Calculated properties

r²SCAN gives orthorhombic Mn$_{2}$FeCoNi in Cmmm a largest atomic magnetic moment of 3.63 Bohr magnetons, a saturation magnetization of 0.00 T, a Fermi-level spin polarization magnitude of 0.0 % and an energy change from FM to the most stable non-FM ordering of -84 meV per magnetic atom.
r²SCAN gives VMoC2 in P63/mmc a largest atomic magnetic moment of 0.63 Bohr magnetons, a saturation magnetization of 0.00 T, a Fermi-level spin polarization magnitude of 0.0 % and an energy change from FM to the most stable non-FM ordering of -13 meV per magnetic atom.
r²SCAN gives trigonal Sr$_{2}$Y$_{5}$As$_{4}$ in P$\bar{3}$m1 a largest atomic magnetic moment of 0.14 Bohr magnetons, a saturation magnetization of 0.01 T, a Fermi-level spin polarization magnitude of 12 % and an energy change from FM to the most stable non-FM ordering of 115 meV per magnetic atom.
r2SCAN+rVV10 gives tetragonal Ba$_{2}$SrHg$_{2}$ in P4/mbm a largest atomic magnetic moment of 0.10 Bohr magnetons, a saturation magnetization of 0.04 T and a Fermi-level spin polarization magnitude of 11 %.
r²SCAN predicts that cubic LiHo$_{2}$In in Fm$\bar{3}$m (remark: 4f moments left out) has a largest atomic magnetic moment of 0.06 Bohr magnetons, a saturation magnetization of 0.03 T and a Fermi-level spin polarization magnitude of 9 %.
r²SCAN gives tetragonal MnFe$_{2}$As in P4/mmm a largest atomic magnetic moment of 3.31 Bohr magnetons, a saturation magnetization of 1.96 T, a Fermi-level spin polarization magnitude of 29 % and an energy change from FM to the most stable non-FM ordering of 25.1 meV per magnetic atom.
r²SCAN predicts that orthorhombic LiCaSi in Immm has a largest atomic magnetic moment of 0.08 Bohr magnetons, a saturation magnetization of 0.07 T, a Fermi-level spin polarization magnitude of 31 % and an energy change from FM to the most stable non-FM ordering of 22 meV per magnetic atom.
r2SCAN+rVV10 gives tetragonal KMn$_{4}$SbSe$_{3}$ in I4mm a largest atomic magnetic moment of 4.07 Bohr magnetons, a saturation magnetization of 0.00 T, a Fermi-level spin polarization magnitude of 0.0 % and an energy change from FM to the most stable non-FM ordering of -317 meV per magnetic atom.
r²SCAN predicts that hexagonal ScPd$_{2}$Be$_{3}$ in P6/mmm (remark: the magnetic order is undecided) has a largest atomic magnetic moment of 0.11 Bohr magnetons, a saturation magnetization of 0.06 T and a Fermi-level spin polarization magnitude of 0.0 %.
r²SCAN predicts that cubic Ti$_{6}$InSe in Pm$\bar{3}$ has a largest atomic magnetic moment of 0.48 Bohr magnetons, a saturation magnetization of 0.36 T, a Fermi-level spin polarization magnitude of 39 % and an energy change from FM to the most stable non-FM ordering of 6.1 meV per magnetic atom.
r2SCAN+U gives cubic Cs$_{2}$MnVI$_{6}$ in Fm$\bar{3}$m a largest atomic magnetic moment of 4.62 Bohr magnetons, a saturation magnetization of 0.24 T and an energy change from FM to the most stable non-FM ordering of 8 meV per magnetic atom.
r²SCAN predicts that KOS2Ti2 in P4/mmm has a largest atomic magnetic moment of 0.66 Bohr magnetons, a saturation magnetization of 0.00 T, a Fermi-level spin polarization magnitude of 0.0 % and an energy change from FM to the most stable non-FM ordering of -8 meV per magnetic atom.